Computed values

| compound | space group | case | functional | longest center-to-vertex distance in the Gd coordination polyhedron [Å] | mean ε_trans [%] |
|---|---|---|---|---|---|
| orthorhombic Gd2EuO3 | Imm2 | +3% [100] uniaxial strain | GGA-PBE | 2.334 | -0.901 |